First-principles data

## WInO4 [Cmmm]
HSE06 results
remark: the magnetic order is undecided
largest local moment: 0.43 Bohr magnetons
μ0M: 0.16 T
lowest energy among non-FM spin configurations, referenced to FM: 0.0 meV per magnetic atom

## Bi4Ba10O3 [I4/mmm]
r2SCAN+rVV10 results
ΔHf: -1.7 eV atom⁻¹

## Cd3BeTe4 [I-42m], (110) surface
r2SCAN+D3 results
ionization energy (IE) calculated with a semilocal XC functional: 5.49 eV
semilocal EA: 3.76 eV

## Ba2GeO4 [Pnma]
r2SCAN results
elongation of the equilibrium crystal shape: 1.08
equilibrium morphology flatness: 1.098
largest {hkl} Wulff area fraction: 24 %
average surface energy γ_avg of the Wulff particle: 0.73 J/m2
energy of formation of a 5 nm nanocrystal: -2.615 eV atom⁻¹
sphericity of the Wulff shape: 0.93

## CuMg3Sc4(211) slab [Im-3m]
r2SCAN results
surface energy: 1.2 J/m2

## CoLaO3 [C2/c]
r2SCAN+U results
modulus of rigidity (G): 59 GPa

## Ir3Li [Imm2]
r2SCAN results
root-mean-square Fermi speed ⟨v_F²⟩^(1/2): 5.61 10⁵ m/s
ωp (E ∥ a): 7.77 eV
ħω_p,b: 4.78 eV
c-axis plasma frequency: 5.69 eV

## Mn3Ta [Fm-3m]
r2SCAN results
magnetic moment per atom: 0.3 μB per atom

## InZr2Y [Cmcm]
r2SCAN results
average formation energy E_f for a vacancy set: 2.12 eV

## MoZn35O36 [Cm]
r2SCAN results
density: 5.73 g/cc
atomization energy per atom: 3.81 eV atom⁻¹

## CaTe [F-43m]
HSE06 results
ΔHf: -1.6 eV atom⁻¹
experiment: CaTe (B1, Fm-3m): formation enthalpy = -1.366 eV/atom (298.15 K)

## L21 FeCo2Si(110) slab, sites: 1
RPA, on RPBE's structures results
CH3 adsorption energy (RPA): 0.48 eV

## BeHgTe2 [I-42d], vacant tellurium site
the study of a defect in HSE06 (with r2SCAN+rVV10's lattice and size correction) results
HSE06 donor charge transition level below the conduction band minimum: 1.30 eV
defect acceptor charge transition level (CTL) relative to EV from the HSE06 hybrid functional: 1.09 eV
HSE06 depth of the defect's deepest level from the nearer band edge: 0.82 eV

## Ba2NbO4 [I4/mmm]
r2SCAN results
ΔHf: -3.0 eV atom⁻¹

## SnAu3(211) slab [I4/mmm]
r2SCAN results
E_vac − EF: 4.6 eV

## Zn4MgS5 [I-4]
r2SCAN+rVV10 results
average volume per atom: 20 Å3/atom